crystal & system & functional & remark & result \\
\hline
H-covered 4H-SiC(000-1) & neutral Al atom on Si's site, 0.98 nm² cell & RPBE//r2SCAN+rVV10 & r2SCAN+rVV10 missed its lab check & ΔE_seg from layer 6 to layer 2, negative when the atom prefers layer 2 0.19 eV; ΔE_seg (L6 → L4), <0 favourable -0.02 eV \\
H-covered 4H-SiC(0001) & neutral N atom on C's site, 0.98 nm² cell & rev-vdW-DF2//r2SCAN+rVV10 & r2SCAN+rVV10 missed its lab check & ΔE_seg from layer 6 to layer 2, negative when the atom prefers layer 2 -0.06 eV; ΔE_seg (L6 → L4), <0 favourable 0.09 eV \\
H-terminated 4H-SiC(000-1) & neutral Ge atom on Si's site, 0.98 nm² cell & HSE06-D3(BJ)//r2SCAN+rVV10 & r2SCAN+rVV10 missed its lab check & segregation energy from the sixth atomic layer to the second atomic layer (negative if favourable) -0.04 eV; segregation energy from the sixth atomic layer to the fourth atomic layer (negative if favourable) 0.03 eV \\